DFT results

Experiment gives undoped MgSiO3 (enstatite, Pbca) a band gap of 8.8 eV (300 K, normal-incidence specular reflectance). HISS gives a Mn-on-Si substitution (Mn$_{\mathrm{Si}}$) in akimotoite (magnesium metasilicate) (R$\bar{3}$) (1/8 substitution) a calculated widest DOS gap near the Fermi level E$_{F}$ of 5.418 eV, a calculated energy of the lowest unoccupied state relative to the highest occupied state of 5.418 eV, a net spin magnetic moment per cell of 3 Bohr magnetons and a highest spin magnetic moment among all atomic sites of 2.764 Bohr magnetons.